First-principles data

When B4ReSc [#65] is calculated with DFT-r2SCAN, the density is 7.87 g/cm³, the decomposition energy (negative if stable) is 83 meV per atom, the cohesive energy (E_coh) is 6.68 eV/atom and the DOS at EF is 0.29 per eV per atom. When V2CS2 [P-3m1] is calculated with r²SCAN+rVV10, the density is 4.36 g/cm³, the decomposition energy (negative if stable) is 184 meV per atom, the cohesive energy (E_coh) is 5.63 eV/atom and the DOS at EF is 0.31 per eV per atom. We ran r²SCAN+rVV10 on I3TeTl5 [#1] and found that its density is 7.23 g/cm³, its decomposition energy (negative if stable) is 79 meV per atom and its cohesive energy (E_coh) is 2.60 eV/atom. We ran DFT-r2SCAN on HfV2 [#141] (spin polarisation off) and found that its density is 9.59 g/cm³, its cohesive energy (E_coh) is 5.17 eV/atom and its DOS at EF is 2.236 per eV per atom. Measurements on HfV2 (Laves C15, Fd-3m) find a density of 9.3 g/cm³. When LaAu [Cmcm] is calculated with DFT-PBEsol, the density is 10.48 g/cm³ and the DOS at EF is 0.65 per eV per atom. When CuLaPb [#194] is calculated with r²SCAN+rVV10, the density is 8.91 g/cm³, the decomposition energy (negative if stable) is 30 meV per atom, the cohesive energy (E_coh) is 4.34 eV/atom and the DOS at EF is 0.16 per eV per atom. We ran r²SCAN+rVV10 on CdS4SnSr [#82] and found that its density is 4.13 g/cm³, its decomposition energy (negative if stable) is 50 meV per atom and its cohesive energy (E_coh) is 3.85 eV/atom. When CdS4SnSr (orthorhombic) is measured, the density is 4.128 g/cm³ (calculated from X-ray cell). We ran DFT-PBEsol on CuRh3Sn2 [#65] and found that its density is 11.14 g/cm³ and its DOS at EF is 0.34 per eV per atom. We ran r²SCAN+rVV10 on CdO6Sb2 [#136] and found that its density is 6.85 g/cm³, its decomposition energy (negative if stable) is 42 meV per atom and its cohesive energy (E_coh) is 4.23 eV/atom. When PtSnSb [P213] is calculated with DFT-PBEsol, the density is 10.60 g/cm³ and the DOS at EF is 0.65 per eV per atom. We ran r²SCAN+rVV10 on Br6CsCuSn [#1] and found that its density is 4.63 g/cm³, its decomposition energy (negative if stable) is 54 meV per atom and its cohesive energy (E_coh) is 2.88 eV/atom. We ran DFT-r2SCAN on BaF5Sc [#12] and found that its density is 4.44 g/cm³ and its cohesive energy (E_coh) is 5.70 eV/atom. We ran r²SCAN+rVV10 on LaPt4Rb [#164] and found that its density is 13.71 g/cm³, its decomposition energy (negative if stable) is 105 meV per atom, its cohesive energy (E_coh) is 5.56 eV/atom and its DOS at EF is 0.39 per eV per atom. We ran DFT-PBE on Ga2La [#129] and found that its density is 6.35 g/cm³, its cohesive energy (E_coh) is 3.72 eV/atom and its DOS at EF is 0.91 per eV per atom. When BiF6KSr [#63] is calculated with DFT-r2SCAN, the density is 5.10 g/cm³ and the decomposition energy (negative if stable) is 16 meV per atom. When CuI3Pb [#164] is calculated with r²SCAN+rVV10, the density is 6.13 g/cm³ and the cohesive energy (E_coh) is 2.80 eV/atom.